{"compound": "isolated neutral Ne–Cd atom pair", "system": "lowest-lying state found, central collision (b = 0), energy in the centre-of-mass frame", "method": "scalar-relativistic CCSD(T)", "remark": "not checked against measurements", "distance of closest approach (at 1 eV) [Å]": 2.136, "distance of closest approach (at 3 eV) [Å]": 1.807, "distance of closest approach (at 10 eV) [Å]": 1.495, "distance of closest approach (at 30 eV) [Å]": 1.241, "distance of closest approach (at 100 eV) [Å]": 0.965, "distance of closest approach (at 300 eV) [Å]": 0.714}
{"compound": "clean Cu(111)", "system": "reaction C2H5* → C2H4 + H* at a full inhibitor layer of iodoethane (bound by EtI → C2H5* + I*; 2.7 per nm²), surface cell area 1.48 nm²", "method": "transition-state theory on optB88-vdW//r²SCAN+rVV10", "remark": "r2SCAN+rVV10 missed its lab check on layers' densities and losses", "Arrhenius activation energy of the forward reaction (250 °C) [eV]": 0.70, "log10 of the rate constant of the forward reaction in s⁻¹ (250 °C)": 6.1, "log10 of the reverse rate constant in s⁻¹ (250 °C)": 8.9}
{"compound": "an isolated pair of neutral Ne and Zr atoms", "system": "lowest electronic state found, relative to the separate atoms", "method": "scalar-relativistic Hartree-Fock", "remark": "not checked against measurements", "interaction energy (1.1 Å apart) [eV]": 46.02, "interaction energy (1.2 Å apart) [eV]": 31.33, "interaction energy (1.3 Å apart) [eV]": 21.20, "interaction energy (1.4 Å apart) [eV]": 14.27, "interaction energy (1.5 Å apart) [eV]": 9.608, "interaction energy (1.6 Å apart) [eV]": 6.520}
{"compound": "the reaction 1/2 [CoCl2]2(g) → Co(s) + Cl2(g)", "method": "optB88-vdW//rev-vdW-DF2", "remark": "this method missed its lab check, putting depositions too far uphill", "electronic reaction energy [eV]": 1.14, "reaction free energy with each gas at 1 bar (200 °C) [eV]": 0.99, "reaction free energy with each gas at 1 bar (300 °C) [eV]": 0.97, "reaction free energy with each gas at 1 bar (400 °C) [eV]": 0.94}